DFT results

Q: What does r2SCAN on r2SCAN+rVV10 geometries give for a surface Hf atom (bonded to 7 O; 2.0 Å below the adsorbate-free surface's top heavy atom) beside reacted HF (split into F (on Hf) and H (on O)) on hydroxyl-covered m-HfO2(-111) with terminal OH at 2.3/nm², bridging OH at 2.3/nm² and H2O at 2.3/nm² (coverage 0.76 × 10¹⁴ cm⁻²) (remark: other products may be lower)?
A: The net Bader charge of the hafnium atom in the ground state is 2.68 e and the final-state partial charge on Hf from Bader analysis, including the charge of the core hole is 2.83 e.